Calculated properties

formula	space group	case	method	remark	result
Al2Co3Ta3	R32	-	PBEsol+DMFT	-	largest screened d-shell local moment in the paramagnetic phase 0.131 μ_B; max. instantaneous d moment 1.443 μ_B; QP mass enhancement 1.200
HfTe5	Cmcm	+3% uniaxial strain along [001], other dimensions held	rev-vdW-DF2	doubtful	strain energy 6.106 meV per atom
Al5Co4Ru	Cmmm	-1.6% (001) biaxial strain	DFT-LDA	-	calculated bandgap 0.00 eV
C7H4Br2O	P2_1	-	r2SCAN+D3(BJ)	-	volume 13.2 Å3/atom